We ran PBEsol on HSE06 geometries on the V_N–Sc_Ga pair in hexagonal GaN (charge -1, spin 1, about Cs symmetry, nucleus: Sc with 3 N at 2.11 to 2.13 Å, part of the defect and with the most spin) (remark: not checked against measurements; the ground state is unsure; the sign means little, as η is near 1) and found that its eQV_zz/h at the ⁴⁵Sc nucleus is -9.10 MHz.
We ran hybrid DFT (HSE06) on the Ta_Zr–Sc_Zr pair in monoclinic ZrO2 (charge +1, spin 1/2, about C1 symmetry, nucleus: Sc with 7 O at 2.06 to 2.27 Å, part of the defect, 2.14 Å from the atom with the most spin) (remark: not checked against measurements) and found that its eQV_zz/h at the ⁴⁵Sc nucleus is -5.52 MHz and its electric field gradient asymmetry parameter is 0.34.
We ran r2SCAN on HSE06 geometries on the Sc_Si–Ga_Si pair in 4H-SiC (4H polytype, charge -1, spin 1/2, on the hexagonal site of Si and the quasi-cubic site of Si, about Cs symmetry, nucleus: Sc with 4 C at 2.10 to 2.17 Å, part of the defect, 2.12 Å from the atom with the most spin) (remark: not checked against measurements) and found that its eQV_zz/h at the ⁴⁵Sc nucleus is 10.4 MHz.
When the Si_Hf–Sc_Hf pair in ferroelectric orthorhombic HfO2 (charge -2, spin 1/2, about C1 symmetry, nucleus: Sc with 7 O at 2.13 to 2.35 Å, part of the defect, 3.25 Å from the atom with the most spin) is calculated with DD-PBE0 on HSE06 geometries (remark: not checked against measurements; the electron may be partly the host's own), the eQV_zz/h at the ⁴⁵Sc nucleus is -9.74 MHz.